Compound  Symmetry  System  Theory  Result
rhombohedral Sr2HgI4  #166  fixed Ca2HgI4 cell  r2SCAN+rVV10  mean distance to the nearest neighbour 3.298 Å; mean distance from the Sr site to its 6 nearest neighbours 3.218 Å
cubic CdPd2Cu  #225  fixed ZnPd2Cu cell  r2SCAN  mean distance to the nearest neighbour 2.598 Å; mean distance from the Cd site to its 8 nearest neighbours 2.598 Å
IrAlS  Pmn21  on the lattice of IrGaS  r2SCAN  mean distance to the nearest neighbour 2.350 Å; mean distance from the Al site to its 6 nearest neighbours 2.639 Å
trigonal In2Al2NAs3  #156  fixed In2Al2NP3 cell  r2SCAN  mean distance to the nearest neighbour 2.297 Å; mean distance from the As site to its 4 nearest neighbours 2.420 Å
orthorhombic AgZn2Al  #59  fixed CuZn2Al cell  r2SCAN  mean distance to the nearest neighbour 2.570 Å; mean distance from the Ag site to its 10 nearest neighbours 2.638 Å
tetragonal zinc titanium nitride  #122  biaxially strained by +4.5% in the (001) plane, cell otherwise fixed  r2SCAN  mean distance to the nearest neighbour 2.004 Å; shortest distance from Ti to its first shell of neighbours 1.962 Å; longest distance from Ti to its first shell of neighbours 1.962 Å
FeB-type TiSi  Pnma  +2.25% shear strain between [100] and [010]  r2SCAN  mean distance to the nearest neighbour 2.465 Å; shortest distance from Si to its first shell of neighbours 2.384 Å; longest distance from Si to its first shell of neighbours 2.753 Å
hexagonal CsRbLa2O4  #187  biaxially strained by +3% in the (0001) plane, cell otherwise fixed  r2SCAN  mean distance to the nearest neighbour 2.667 Å; shortest distance from Rb to its first shell of neighbours 3.075 Å; longest distance from Rb to its first shell of neighbours 3.075 Å
antiperovskite Sr3SnO  #221  biaxially strained by +2.4% in the (001) plane, cell otherwise fixed  r2SCAN  mean distance to the nearest neighbour 2.820 Å; shortest distance from Sn to its first shell of neighbours 3.683 Å; longest distance from Sn to its first shell of neighbours 3.727 Å
orthorhombic Ga2InAsSb2  #44  +4.5% axial strain along [001] at fixed cross-section  r2SCAN  mean distance to the nearest neighbour 2.650 Å; shortest distance from In to its first shell of neighbours 2.697 Å; longest distance from In to its first shell of neighbours 2.836 Å
tetragonal MgCdHg2Se4  #121  +1.6% axial strain along [100] at fixed cross-section  HSE06  mean distance to the nearest neighbour 2.630 Å; shortest distance from Mg to its first shell of neighbours 2.599 Å; longest distance from Mg to its first shell of neighbours 2.599 Å
RuAl3  Pmmn  on the lattice of AgAl3  r2SCAN  mean distance to the nearest neighbour 2.608 Å; mean distance from the Ru site to its 12 nearest neighbours 2.775 Å
MgCdZn2TeSe3  Cm  +1.5% shear strain between [010] and [001]  r2SCAN  mean distance to the nearest neighbour 2.530 Å; shortest distance from Zn to its first shell of neighbours 2.463 Å; longest distance from Zn to its first shell of neighbours 2.640 Å
hexagonal LuCuO2  #194  biaxially strained by -1.5% in the (10-10) plane, cell otherwise fixed  r2SCAN  mean distance to the nearest neighbour 1.895 Å; shortest distance from Lu to its first shell of neighbours 2.205 Å; longest distance from Lu to its first shell of neighbours 2.215 Å
monoclinic CaPd3ZnAl  #10  fixed CaNi3ZnAl cell  r2SCAN  mean distance to the nearest neighbour 2.473 Å; mean distance from the Pd site to its first shell of neighbours 2.664 Å
RbCsMgBrCl3  I4mm  +3% biaxial strain in the (001) plane, other dimensions held  HSE06  mean distance to the nearest neighbour 2.835 Å; shortest distance from Mg to its first shell of neighbours 2.440 Å; longest distance from Mg to its first shell of neighbours 2.671 Å